Relaxed structures from a DFT study of Mn substituting for Si at the coincidence interface of Si-terminated NiSi2(111) with O-terminated α-quartz SiO2(0001)

They can include metastable forms and reference structures, such as a clean host or a free molecule. Learned potentials proposed many of the starting structures, and made any amorphous part.

A periodic cell (MnNi37O48Si93, net moment 3.4 μB), relaxed in r2SCAN with the first 33 atoms held:
179
Lattice="9.52 3.2978 0 -7.616 6.5957 0 -0.1953 -0.3357 27.5296" pbc="T T T"
Si -4.753 6.442 22.61
Si -0.022 7.899 22.603
Si -1.244 3.285 22.786
Si 3.394 4.51 22.949
O 3.27 1.289 23.214
O 0.032 6.485 23.381
O -1.68 4.636 23.582
O -0.311 2.35 23.738
O 7.643 2.522 23.679
O -5.038 5.407 23.823
O 2.839 5.8 23.769
O 3.867 3.497 24.172
Si -0.934 5.776 24.534
Si 3.783 1.877 24.675
Si 0.15 2.378 25.323
Si 2.154 5.787 25.291
Si 0.15 8.963 25.319
Si -5.512 5.615 25.396
Si 5.957 5.669 25.535
Ni -1.815 7.686 25.906
Ni 2.075 1.288 26.141
Ni 4.016 4.518 26.146
Ni 0.282 4.607 26.116
Ni 2.062 7.893 26.2
Ni -1.741 1.216 26.251
Ni -3.65 4.499 26.314
Si 5.871 3.309 26.742
Si 0.188 0.184 26.756
Si 2.116 3.443 26.841
Si -1.652 3.479 26.819
Si -3.659 6.703 26.821
Si 3.953 6.721 26.774
Si 0.157 6.785 26.802
Si -1.599 8.099 0.728
Si 4.139 4.785 0.85
Si -1.582 1.538 0.926
Si 2.24 1.558 0.862
Si 0.366 4.849 0.85
Si 2.231 8.146 0.898
Si -3.438 4.861 0.967
Ni 6.032 3.683 1.641
Ni 4.147 6.997 1.643
Ni 0.325 0.451 1.698
Ni -1.539 3.732 1.724
Ni 2.235 3.737 1.733
Ni -3.491 7.048 1.719
Ni 0.305 7.046 1.672
Si 4.126 2.626 2.441
Si -5.403 5.914 2.41
Si -1.577 5.942 2.427
Si 2.213 5.941 2.408
Si 6.047 5.899 2.404
Si 0.318 9.227 2.41
Si 0.339 2.626 2.455
Si 0.267 0.41 4.01
Si -1.612 3.703 4.021
Si 2.193 3.695 4.024
Si 5.98 3.691 3.962
Si -3.535 6.99 4.009
Si 0.283 7.007 3.979
Si 4.085 6.989 3.974
Ni 5.978 5.883 4.745
Ni 0.259 9.201 4.746
Ni 0.28 2.598 4.8
Ni 4.09 2.582 4.782
Ni -5.463 5.873 4.757
Ni -1.616 5.902 4.759
Ni 2.179 5.911 4.752
Si -1.659 1.501 5.532
Si 2.174 1.454 5.547
Si -3.543 4.79 5.499
Si 0.298 4.812 5.548
Si 4.066 4.79 5.515
Si -1.631 8.081 5.551
Si 2.15 8.087 5.556
Si 4.029 2.492 7.105
Si 0.228 2.557 7.117
Si -1.633 5.875 7.09
Si 0.183 9.179 7.085
Si -5.52 5.73 7.192
Si 2.215 5.921 7.171
Si 5.819 5.912 7.166
Ni 2.114 1.408 7.836
Ni -1.721 1.477 7.819
Ni 3.999 4.626 7.777
Ni -3.51 4.82 7.754
Ni 0.267 4.775 7.836
Ni 1.989 8.096 7.843
Ni -1.669 8.031 7.879
Si -1.681 3.673 8.527
Si 0.19 0.359 8.606
Si 2.107 3.608 8.634
Si 5.908 3.639 8.582
Si -3.591 6.938 8.629
Si 0.212 6.934 8.721
Ni 3.999 6.934 8.779
Si -3.761 4.626 10.079
Si 3.951 4.904 10.068
Si -1.711 1.362 10.161
Si 2.09 1.442 10.211
Si 0.156 4.731 10.197
Si 2.205 7.961 10.209
Si -1.719 8.021 10.275
Ni -1.762 3.588 10.735
Ni 5.8 3.636 10.823
Ni 0.221 0.309 10.857
Ni 2.04 3.649 10.902
Ni -3.608 6.843 10.886
Ni 0.193 6.938 11.04
Ni 4.024 6.964 11.352
Si 3.921 2.429 11.633
Si -1.744 5.704 11.635
Si 5.981 5.737 11.611
Si 7.766 2.629 11.745
Si 2.002 5.79 11.735
Si -5.51 5.871 11.664
Si -0.021 2.451 11.871
Ni 3.911 4.737 12.458
Mn -2.046 3.479 13.246
Si 8.302 4.064 13.613
Si 4.15 6.621 13.61
Si 3.686 3.057 13.87
Si -0.743 5.373 13.95
O 0.006 0 14.407
O -3.867 3.326 14.48
O 2.244 2.932 14.645
O -1.374 6.698 14.633
O 3.135 7.473 14.585
O 0.701 5.142 14.684
O 4.728 2.248 14.828
O 7.214 4.487 14.835
Si 2.413 8.705 15.385
Si 1.41 3.968 15.564
Si 6.263 5.553 15.61
Si -2.33 7.55 15.61
O -3.5 6.574 16.146
O 1.123 8.164 16.194
O 0.298 3.084 16.352
O 5.07 4.829 16.404
O -6.051 6.016 16.433
O -2.344 3.188 16.561
O 2.42 4.731 16.57
O -1.458 8.076 16.852
Si -4.696 6.374 17.218
Si -0.943 3.346 17.367
Si 3.79 4.809 17.419
Si 0.044 8.321 17.384
O -0.751 4.855 17.898
O 2.699 1.167 18.008
O 7.668 3.209 18.021
O -4.349 5.165 18.249
O 3.811 6.184 18.241
O 3.856 3.53 18.395
O 0.364 7.202 18.502
O -0.985 2.309 18.595
Si 3.153 2.252 19.111
Si -0.259 5.837 19.093
Si 7.935 4.243 19.233
Si 4.345 7.398 19.162
O 3.055 8.153 19.759
O 1.806 2.698 19.891
O -1.589 6.165 19.933
O 0.914 5.154 19.978
O 4.256 1.599 20.085
O 6.564 4.539 20.055
O -0.48 0.329 20.211
O -4.239 3.502 20.337
Si 1.131 3.807 20.865
Si -2.47 7.113 20.888
Si 2.286 9.036 20.866
Si 5.842 5.509 21.147
O -0.34 3.467 21.441
O -3.479 6.097 21.664
O 1.273 8.047 21.65
O -6.124 6.485 21.767
O -1.433 7.967 21.801
O 4.604 4.798 21.919
O 2.146 3.967 22.1
O -2.617 2.606 22.291

A periodic cell (MnNi37O48Si93, net moment 4.6 μB), relaxed in r2SCAN with the first 33 atoms held:
179
Lattice="9.52 3.2978 0 -7.616 6.5957 0 -0.1953 -0.3357 27.5296" pbc="T T T"
Si -4.753 6.442 22.61
Si -0.022 7.899 22.603
Si -1.244 3.285 22.786
Si 3.394 4.51 22.949
O 3.27 1.289 23.214
O 0.032 6.485 23.381
O -1.68 4.636 23.582
O -0.311 2.35 23.738
O 7.643 2.522 23.679
O -5.038 5.407 23.823
O 2.839 5.8 23.769
O 3.867 3.497 24.172
Si -0.934 5.776 24.534
Si 3.783 1.877 24.675
Si 0.15 2.378 25.323
Si 2.154 5.787 25.291
Si 0.15 8.963 25.319
Si -5.512 5.615 25.396
Si 5.957 5.669 25.535
Ni -1.815 7.686 25.906
Ni 2.075 1.288 26.141
Ni 4.016 4.518 26.146
Ni 0.282 4.607 26.116
Ni 2.062 7.893 26.2
Ni -1.741 1.216 26.251
Ni -3.65 4.499 26.314
Si 5.871 3.309 26.742
Si 0.188 0.184 26.756
Si 2.116 3.443 26.841
Si -1.652 3.479 26.819
Si -3.659 6.703 26.821
Si 3.953 6.721 26.774
Si 0.157 6.785 26.802
Si -1.537 8.111 0.723
Si 4.21 4.796 0.844
Si 0.436 4.861 0.848
Si -1.497 1.554 0.924
Si 2.314 1.571 0.859
Si 2.304 8.157 0.896
Si -3.358 4.878 0.964
Ni 6.118 3.699 1.633
Ni 4.229 7.011 1.635
Ni 0.413 0.465 1.693
Ni -1.454 3.748 1.713
Ni 2.322 3.751 1.727
Ni -3.403 7.066 1.714
Ni 0.387 7.058 1.674
Si 0.432 2.645 2.444
Si 4.22 2.645 2.433
Si -5.307 5.932 2.398
Si 6.14 5.917 2.387
Si -1.487 5.956 2.426
Si 2.303 5.955 2.4
Si 0.412 9.242 2.401
Si 0.421 0.437 4.003
Si -1.466 3.733 4.009
Si 2.337 3.726 4.015
Si 6.124 3.716 3.953
Si -3.384 7.022 4.002
Si 0.424 7.037 3.978
Si 4.23 7.013 3.962
Ni -5.292 5.9 4.737
Ni 2.326 5.941 4.745
Ni 6.134 5.912 4.718
Ni 0.417 9.235 4.734
Ni 0.433 2.63 4.782
Ni 4.24 2.616 4.774
Ni -1.468 5.928 4.759
Si -1.497 1.538 5.523
Si 2.334 1.485 5.526
Si -3.381 4.806 5.5
Si 0.455 4.841 5.544
Si 4.23 4.83 5.491
Si -1.466 8.119 5.529
Si 2.323 8.123 5.522
Si 0.449 2.607 7.103
Si 4.248 2.551 7.098
Si -1.422 5.922 7.089
Si 6.057 5.939 7.135
Si 0.421 9.225 7.072
Si -5.271 5.785 7.159
Si 2.438 5.966 7.167
Ni 4.239 4.696 7.744
Ni -1.484 1.528 7.805
Ni 2.334 1.453 7.804
Ni -3.282 4.827 7.762
Ni 0.486 4.824 7.838
Ni -1.44 8.098 7.841
Ni 2.264 8.153 7.795
Si 0.432 0.404 8.596
Si -1.446 3.712 8.554
Si 2.369 3.662 8.594
Si 6.138 3.705 8.584
Si -3.351 6.978 8.568
Si 0.46 7.027 8.648
Ni 4.238 6.959 8.847
Si -1.399 1.448 10.14
Si -3.486 4.639 10.125
Si 4.243 4.942 10.081
Si 2.439 1.481 10.18
Si 0.448 4.841 10.178
Si 2.544 8.033 10.162
Si -1.416 8.131 10.256
Ni 0.52 0.372 10.844
Ni -1.429 3.663 10.787
Ni 2.333 3.741 10.84
Ni 6.153 3.802 10.819
Ni -3.294 6.834 10.789
Ni 0.537 7.09 10.914
Ni 4.308 7.034 11.449
Si 0.513 2.572 11.593
Si -1.359 5.91 11.612
Mn 4.302 2.439 11.746
Si 8.044 2.734 11.749
Si 2.251 5.887 11.675
Si 6.266 5.875 11.724
Si -5.199 5.983 11.704
Ni 4.091 4.814 12.507
Si -1.296 3.013 13.086
Si 4.084 6.781 13.663
Si 8.074 4.035 13.798
Si -0.968 5.235 13.844
Si 3.736 3.363 14.101
O 4.563 1.999 14.516
O 2.91 7.612 14.461
O -0.158 0.164 14.64
O 0.476 5.149 14.644
O 5.319 6.643 14.749
O 2.303 3.181 14.839
O -1.912 6.171 14.768
O 6.8 4.246 14.857
Si 2.168 8.699 15.419
Si -2.671 7.362 15.536
Si 1.219 4.096 15.633
Si 5.99 5.439 15.623
O 0.791 8.089 16.006
O -3.991 6.684 16.145
O 0.141 3.082 16.302
O 4.746 4.651 16.342
O -2.515 2.922 16.605
O 2.103 4.908 16.729
O -6.396 5.791 16.654
O -1.739 7.956 16.709
Si -4.988 6.205 17.313
Si -0.232 8.191 17.253
Si -1.103 3.178 17.354
Si 3.544 4.684 17.453
O 7.422 3.031 17.997
O -0.991 4.661 17.969
O -4.43 4.925 18.148
O 3.551 3.259 18.198
O 2.412 0.848 18.311
O 0.181 7.029 18.291
O 3.813 5.903 18.444
O -1.018 2.081 18.522
Si -0.379 5.716 19.036
Si 2.993 2.082 19.163
Si 7.883 4.038 19.182
Si 4.383 7.207 19.202
O 0.861 5.098 19.884
O -1.629 6.146 19.942
O 3.136 7.956 19.874
O -0.444 0.108 20.036
O 1.727 2.622 19.994
O 4.229 1.591 20.079
O 6.606 4.37 20.134
O -4.077 3.409 20.311
Si 1.098 3.82 20.868
Si -2.483 7.114 20.891
Si 2.329 8.937 20.859
Si 5.901 5.41 21.17
O -0.375 3.504 21.439
O -3.479 6.093 21.675
O -6.121 6.471 21.742
O 1.29 8.013 21.68
O -1.428 7.969 21.786
O 4.612 4.773 21.921
O 2.128 4.03 22.082
O -2.591 2.534 22.331

A periodic cell (MnNi37O48Si93, net moment 4.5 μB), relaxed in r2SCAN with the first 33 atoms held:
179
Lattice="9.52 3.2978 0 -7.616 6.5957 0 -0.1953 -0.3357 27.5296" pbc="T T T"
Si -4.753 6.442 22.61
Si -0.022 7.899 22.603
Si -1.244 3.285 22.786
Si 3.394 4.51 22.949
O 3.27 1.289 23.214
O 0.032 6.485 23.381
O -1.68 4.636 23.582
O -0.311 2.35 23.738
O 7.643 2.522 23.679
O -5.038 5.407 23.823
O 2.839 5.8 23.769
O 3.867 3.497 24.172
Si -0.934 5.776 24.534
Si 3.783 1.877 24.675
Si 0.15 2.378 25.323
Si 2.154 5.787 25.291
Si 0.15 8.963 25.319
Si -5.512 5.615 25.396
Si 5.957 5.669 25.535
Ni -1.815 7.686 25.906
Ni 2.075 1.288 26.141
Ni 4.016 4.518 26.146
Ni 0.282 4.607 26.116
Ni 2.062 7.893 26.2
Ni -1.741 1.216 26.251
Ni -3.65 4.499 26.314
Si 5.871 3.309 26.742
Si 0.188 0.184 26.756
Si 2.116 3.443 26.841
Si -1.652 3.479 26.819
Si -3.659 6.703 26.821
Si 3.953 6.721 26.774
Si 0.157 6.785 26.802
Si -1.538 8.136 0.724
Si 4.207 4.821 0.846
Si 0.435 4.889 0.848
Si -1.496 1.587 0.927
Si 2.308 1.595 0.86
Si 2.3 8.187 0.898
Si -3.358 4.907 0.964
Ni 6.118 3.735 1.639
Ni 4.229 7.041 1.634
Ni 0.409 0.494 1.707
Ni -1.454 3.784 1.722
Ni 2.318 3.779 1.729
Ni -3.407 7.097 1.711
Ni 0.382 7.092 1.678
Si 4.219 2.677 2.436
Si -5.308 5.963 2.406
Si -1.492 5.994 2.436
Si 2.3 5.988 2.397
Si 6.139 5.956 2.396
Si 0.406 9.277 2.415
Si 0.428 2.678 2.454
Si 0.413 0.486 4.017
Si -1.466 3.793 4.019
Si 2.33 3.774 4.017
Si 6.123 3.778 3.96
Si -3.392 7.076 4.002
Si 0.417 7.091 3.982
Si 4.227 7.068 3.965
Ni 2.321 5.992 4.736
Ni 6.136 5.985 4.734
Ni 0.427 2.68 4.797
Ni 4.237 2.672 4.772
Ni -5.295 5.95 4.75
Ni -1.479 5.995 4.774
Ni 0.404 9.29 4.755
Si 2.332 1.539 5.531
Si -1.506 1.599 5.54
Si -3.381 4.878 5.54
Si 0.445 4.901 5.537
Si 4.231 4.89 5.477
Si 2.315 8.178 5.522
Si -1.477 8.181 5.561
Si 4.244 2.627 7.094
Si 0.43 2.675 7.117
Si -1.421 6.007 7.113
Si 0.401 9.3 7.095
Si -5.276 5.847 7.183
Si 2.43 6.035 7.152
Si 6.068 6.045 7.16
Ni 4.255 4.784 7.72
Ni 2.331 1.522 7.808
Ni -1.503 1.604 7.83
Ni -3.263 4.938 7.82
Ni 0.479 4.9 7.819
Ni 2.243 8.215 7.788
Ni -1.461 8.183 7.893
Si 2.365 3.748 8.518
Si 0.409 0.475 8.584
Si -1.432 3.788 8.606
Si 6.135 3.799 8.615
Si -3.368 7.075 8.636
Si 0.449 7.08 8.66
Ni 4.253 7.081 8.809
Si 4.244 5.107 10.029
Si -1.441 1.529 10.206
Si 2.344 1.585 10.178
Si -3.458 4.756 10.189
Si 0.447 4.879 10.2
Si 2.537 8.08 10.151
Si -1.445 8.212 10.287
Ni 2.428 3.857 10.719
Ni 0.478 0.389 10.811
Ni -1.424 3.732 10.838
Ni 6.039 3.848 10.863
Ni -3.333 6.995 10.891
Ni 0.502 7.165 10.925
Ni 4.3 7.118 11.438
Si 4.169 2.585 11.591
Si -1.377 5.955 11.621
Si 8.017 2.819 11.739
Si 2.236 5.942 11.662
Si -5.282 6.059 11.705
Si -3.306 2.65 11.774
Mn 0.669 2.615 12.003
Ni 4.066 4.829 12.447
Si -1.502 3.129 13.133
Si 4.044 6.697 13.692
Si 3.62 3.118 13.813
Si 8.081 4.093 13.788
Si -1.056 5.321 13.878
O 2.01 3.052 14.284
O 2.868 7.582 14.435
O -0.157 0.153 14.591
O 0.4 5.144 14.639
O -1.889 6.406 14.732
O 5.217 6.553 14.833
O 4.406 2.154 14.868
O 6.828 4.243 14.866
Si 1.254 3.989 15.41
Si 2.148 8.689 15.389
Si 6.059 5.438 15.676
Si -2.691 7.438 15.668
O 0.774 8.094 16.001
O -3.933 6.596 16.236
O 0.279 3.034 16.291
O 2.383 4.702 16.332
O -2.363 3.025 16.468
O 5.027 4.663 16.64
O -6.408 5.813 16.604
O -1.725 7.932 16.856
Si -0.995 3.201 17.303
Si -5.006 6.123 17.33
Si -0.192 8.195 17.295
Si 3.608 4.589 17.404
O -0.867 4.687 17.914
O 7.496 3.046 18.005
O 3.493 3.164 18.142
O -4.528 4.766 18.083
O 0.267 7.049 18.336
O 2.409 0.726 18.386
O 3.563 5.819 18.443
O -1.011 2.119 18.491
Si -0.332 5.726 19.036
Si 2.977 2.019 19.163
Si 7.913 4.077 19.177
Si 4.246 7.103 19.161
O 3.071 7.955 19.84
O 0.877 5.089 19.909
O -1.622 6.134 19.907
O 1.726 2.594 19.997
O -0.425 0.171 20.064
O 4.234 1.581 20.08
O 6.626 4.384 20.123
O -4.196 3.331 20.265
Si 2.32 8.951 20.849
Si 1.107 3.798 20.87
Si -2.474 7.095 20.876
Si 5.886 5.4 21.156
O -0.366 3.49 21.444
O -3.471 6.086 21.678
O -6.11 6.456 21.733
O 1.284 8.032 21.679
O -1.422 7.949 21.776
O 4.629 4.738 21.94
O 2.135 4.015 22.086
O -2.609 2.578 22.301

A periodic cell (MnNi37O48Si93, net moment 4.6 μB), relaxed in r2SCAN with the first 33 atoms held:
179
Lattice="9.52 3.2978 0 -7.616 6.5957 0 -0.1953 -0.3357 27.5296" pbc="T T T"
Si -4.753 6.442 22.61
Si -0.022 7.899 22.603
Si -1.244 3.285 22.786
Si 3.394 4.51 22.949
O 3.27 1.289 23.214
O 0.032 6.485 23.381
O -1.68 4.636 23.582
O -0.311 2.35 23.738
O 7.643 2.522 23.679
O -5.038 5.407 23.823
O 2.839 5.8 23.769
O 3.867 3.497 24.172
Si -0.934 5.776 24.534
Si 3.783 1.877 24.675
Si 0.15 2.378 25.323
Si 2.154 5.787 25.291
Si 0.15 8.963 25.319
Si -5.512 5.615 25.396
Si 5.957 5.669 25.535
Ni -1.815 7.686 25.906
Ni 2.075 1.288 26.141
Ni 4.016 4.518 26.146
Ni 0.282 4.607 26.116
Ni 2.062 7.893 26.2
Ni -1.741 1.216 26.251
Ni -3.65 4.499 26.314
Si 5.871 3.309 26.742
Si 0.188 0.184 26.756
Si 2.116 3.443 26.841
Si -1.652 3.479 26.819
Si -3.659 6.703 26.821
Si 3.953 6.721 26.774
Si 0.157 6.785 26.802
Si -1.554 8.129 0.725
Si 4.187 4.815 0.846
Si 0.413 4.884 0.848
Si -1.52 1.577 0.928
Si 2.29 1.589 0.861
Si 2.281 8.178 0.897
Si -3.384 4.898 0.966
Ni 6.094 3.724 1.638
Ni 4.203 7.03 1.641
Ni 0.388 0.486 1.703
Ni -1.48 3.771 1.721
Ni 2.292 3.775 1.726
Ni -3.43 7.089 1.715
Ni 0.361 7.082 1.681
Si 4.19 2.671 2.432
Si 6.112 5.944 2.401
Si -5.334 5.952 2.407
Si -1.517 5.981 2.435
Si 2.274 5.979 2.411
Si 0.382 9.267 2.412
Si 0.403 2.669 2.452
Si 0.376 0.471 4.015
Si -1.51 3.774 4.02
Si 2.286 3.769 4.016
Si 6.081 3.764 3.96
Si -3.429 7.065 4.006
Si 0.377 7.076 3.986
Si 4.183 7.053 3.972
Ni 6.088 5.963 4.74
Ni 0.365 9.275 4.749
Ni 0.387 2.667 4.794
Ni 4.188 2.67 4.765
Ni -5.334 5.938 4.752
Ni -1.519 5.972 4.772
Ni 2.275 5.982 4.761
Si 2.291 1.527 5.534
Si -1.548 1.582 5.538
Si -3.429 4.857 5.542
Si 4.181 4.875 5.508
Si -1.529 8.166 5.534
Si 2.272 8.169 5.53
Si 0.399 4.881 5.551
Si 4.169 2.623 7.089
Si 0.382 2.653 7.116
Si -1.488 5.978 7.104
Si 0.339 9.275 7.087
Si -5.341 5.824 7.192
Si 2.366 6.022 7.179
Si 5.999 6.012 7.163
Ni 2.278 1.503 7.812
Ni -1.552 1.581 7.822
Ni 4.178 4.769 7.764
Ni -3.342 4.901 7.825
Ni 0.414 4.869 7.844
Ni -1.543 8.164 7.842
Ni 2.183 8.205 7.799
Si 0.355 0.443 8.599
Si 2.297 3.733 8.584
Si -1.502 3.766 8.581
Si 6.058 3.77 8.601
Si -3.419 7.043 8.641
Si 0.377 7.075 8.624
Ni 4.152 7.065 8.882
Si 2.307 1.518 10.15
Si 4.085 5.054 10.107
Si -1.53 1.484 10.153
Si -3.574 4.711 10.19
Si 0.387 4.912 10.221
Si 2.401 8.023 10.247
Si -1.553 8.181 10.231
Ni 0.419 0.433 10.841
Ni -1.541 3.702 10.807
Ni 2.276 3.733 10.817
Ni 6.004 3.795 10.84
Ni -3.425 6.953 10.921
Ni 0.356 7.171 10.859
Si 4.126 2.564 11.549
Ni 4.204 7.036 11.471
Si 0.426 2.633 11.571
Si -1.438 5.944 11.646
Si 7.972 2.744 11.733
Si -5.361 5.97 11.693
Si 6.19 5.889 11.763
Mn 1.923 5.844 12.259
Ni 4.197 4.701 12.472
Si -1.343 2.998 13.102
Si 4.073 6.649 13.677
Si 8.071 4.003 13.793
Si -0.911 5.19 13.83
Si 3.838 3.048 13.905
O 0.701 5.048 14.333
O 2.858 7.481 14.457
O -0.157 0.069 14.58
O 4.751 1.904 14.635
O 2.379 2.966 14.665
O 5.291 6.567 14.777
O 6.85 4.223 14.897
O -1.629 6.117 14.941
Si 1.395 4.007 15.43
Si 2.184 8.634 15.401
Si -2.512 7.28 15.641
Si 6.068 5.436 15.663
O 0.833 8.054 16.073
O 0.246 3.151 16.195
O -3.844 6.553 16.164
O -2.379 3.017 16.494
O 2.298 4.861 16.473
O 4.962 4.681 16.566
O -6.314 5.781 16.556
O -1.671 7.889 16.875
Si -0.983 3.233 17.273
Si -4.928 6.154 17.281
Si -0.154 8.183 17.349
Si 3.601 4.681 17.442
O -0.869 4.699 17.927
O 7.507 3.049 18.032
O -4.45 4.86 18.138
O 2.453 0.822 18.25
O 3.507 3.264 18.194
O -0.933 2.11 18.429
O 0.29 7.056 18.413
O 3.657 5.91 18.469
Si 3.009 2.047 19.137
Si -0.309 5.708 19.065
Si 7.915 4.128 19.168
Si 4.279 7.211 19.197
O 3.055 8.061 19.792
O 0.912 5.041 19.898
O 4.268 1.551 20.023
O 1.755 2.547 20.018
O 6.599 4.512 20.047
O -1.587 6.094 19.959
O -0.479 0.233 20.134
O -4.228 3.444 20.362
Si 1.121 3.759 20.875
Si -2.462 7.087 20.873
Si 2.297 8.993 20.859
Si 5.868 5.454 21.159
O -0.362 3.471 21.44
O -3.477 6.095 21.671
O -6.12 6.47 21.749
O 1.285 8.03 21.672
O -1.424 7.959 21.774
O 4.623 4.746 21.926
O 2.136 3.996 22.097
O -2.607 2.571 22.31

A periodic cell (MnNi37O48Si93, net moment 3.9 μB), relaxed in r2SCAN with the first 33 atoms held:
179
Lattice="9.52 3.2978 0 -7.616 6.5957 0 -0.1953 -0.3357 27.5296" pbc="T T T"
Si -4.753 6.442 22.61
Si -0.022 7.899 22.603
Si -1.244 3.285 22.786
Si 3.394 4.51 22.949
O 3.27 1.289 23.214
O 0.032 6.485 23.381
O -1.68 4.636 23.582
O -0.311 2.35 23.738
O 7.643 2.522 23.679
O -5.038 5.407 23.823
O 2.839 5.8 23.769
O 3.867 3.497 24.172
Si -0.934 5.776 24.534
Si 3.783 1.877 24.675
Si 0.15 2.378 25.323
Si 2.154 5.787 25.291
Si 0.15 8.963 25.319
Si -5.512 5.615 25.396
Si 5.957 5.669 25.535
Ni -1.815 7.686 25.906
Ni 2.075 1.288 26.141
Ni 4.016 4.518 26.146
Ni 0.282 4.607 26.116
Ni 2.062 7.893 26.2
Ni -1.741 1.216 26.251
Ni -3.65 4.499 26.314
Si 5.871 3.309 26.742
Si 0.188 0.184 26.756
Si 2.116 3.443 26.841
Si -1.652 3.479 26.819
Si -3.659 6.703 26.821
Si 3.953 6.721 26.774
Si 0.157 6.785 26.802
Si -1.561 8.131 0.723
Si 4.182 4.818 0.844
Si 0.407 4.884 0.847
Si -1.53 1.582 0.924
Si 2.284 1.591 0.858
Si 2.273 8.18 0.895
Si -3.392 4.904 0.962
Ni 6.086 3.727 1.633
Ni 4.196 7.037 1.632
Ni 0.378 0.49 1.689
Ni -1.491 3.78 1.713
Ni 2.288 3.776 1.722
Ni -3.439 7.093 1.712
Ni 0.353 7.084 1.669
Si 0.392 2.673 2.434
Si 4.185 2.674 2.428
Si 6.103 5.948 2.389
Si -5.345 5.959 2.396
Si -1.525 5.988 2.426
Si 2.267 5.984 2.393
Si 0.374 9.27 2.398
Si 0.358 0.48 3.997
Si -1.531 3.785 4.008
Si 2.277 3.768 4.009
Si 6.07 3.766 3.951
Si -3.444 7.07 4
Si 0.366 7.08 3.972
Si 4.172 7.061 3.96
Ni -5.358 5.948 4.736
Ni 2.267 5.985 4.731
Ni 6.072 5.967 4.723
Ni 0.355 9.276 4.728
Ni 0.362 2.677 4.766
Ni 4.184 2.669 4.765
Ni -1.531 5.985 4.761
Si 2.267 1.542 5.503
Si -1.565 1.582 5.511
Si -3.445 4.866 5.509
Si 0.388 4.891 5.526
Si 4.167 4.882 5.489
Si -1.532 8.173 5.539
Si 2.257 8.169 5.518
Si 4.159 2.625 7.084
Si 0.342 2.672 7.081
Si 7.941 2.684 7.066
Si -1.507 5.998 7.095
Si 2.344 6.025 7.144
Si 5.969 6.026 7.146
Si -5.364 5.844 7.166
Ni 4.151 4.774 7.747
Ni 2.234 1.534 7.77
Ni -1.587 1.582 7.791
Ni -3.365 4.922 7.774
Ni 0.399 4.887 7.808
Ni 2.164 8.198 7.79
Ni -1.539 8.175 7.862
Si -1.535 3.781 8.532
Si 0.327 0.46 8.56
Si 2.261 3.746 8.555
Si 6.04 3.773 8.596
Si -3.455 7.066 8.578
Si 0.356 7.075 8.661
Ni 4.176 7.077 8.849
Si -1.567 1.474 10.126
Si 2.245 1.578 10.104
Si 4.124 5.06 10.055
Si -3.546 4.774 10.174
Si 0.326 4.91 10.171
Si 2.441 8.075 10.159
Si -1.559 8.177 10.293
Ni -1.544 3.66 10.742
Ni 0.385 0.431 10.809
Ni 2.239 3.808 10.792
Ni 5.953 3.83 10.846
Ni -3.536 7.04 10.812
Ni 0.436 7.169 10.932
Ni 4.209 7.065 11.446
Si 0.385 2.633 11.543
Si 4.075 2.587 11.547
Si 7.919 2.801 11.728
Mn -1.545 5.938 11.726
Si 2.146 5.924 11.697
Si 6.173 5.936 11.746
Si -5.366 6.007 11.66
Ni 4.017 4.777 12.479
Si -1.359 3.102 13.085
Si 4.044 6.671 13.697
Si 8.074 4.064 13.771
Si 3.766 3.051 13.891
Si -0.765 5.282 13.915
O 2.883 7.554 14.462
O -0.161 0.117 14.556
O 4.741 1.98 14.652
O 2.33 2.926 14.674
O 0.649 5.022 14.685
O 5.275 6.576 14.789
O 6.846 4.265 14.858
O -1.704 6.168 14.895
Si 2.179 8.688 15.394
Si 1.417 3.915 15.585
Si -2.54 7.331 15.638
Si 6.097 5.472 15.666
O 0.825 8.1 16.054
O -3.877 6.614 16.166
O 0.346 2.993 16.386
O -2.313 3.047 16.454
O 5.048 4.708 16.625
O 2.383 4.761 16.568
O -6.345 5.843 16.571
O -1.675 7.903 16.872
Si -0.966 3.215 17.33
Si -4.945 6.182 17.287
Si -0.157 8.203 17.336
Si 3.696 4.647 17.507
O -0.834 4.71 17.919
O 7.498 3.064 18.029
O -4.465 4.865 18.114
O 2.459 0.826 18.29
O 3.643 3.228 18.257
O 0.294 7.076 18.399
O -1.038 2.152 18.532
O 3.701 5.884 18.526
Si -0.306 5.732 19.06
Si 3.022 2.05 19.171
Si 7.885 4.107 19.202
Si 4.316 7.21 19.207
O 3.092 8.04 19.828
O 0.902 5.09 19.93
O -1.603 6.11 19.935
O 1.743 2.599 19.984
O -0.471 0.206 20.118
O 4.229 1.538 20.108
O 6.574 4.434 20.107
O -4.153 3.45 20.346
Si 1.115 3.787 20.877
Si -2.465 7.068 20.895
Si 2.308 8.984 20.864
Si 5.875 5.448 21.169
O -0.364 3.481 21.442
O -3.465 6.065 21.699
O -6.118 6.483 21.749
O 1.29 8.03 21.68
O -1.422 7.947 21.782
O 4.61 4.776 21.928
O 2.135 3.989 22.102
O -2.603 2.557 22.325
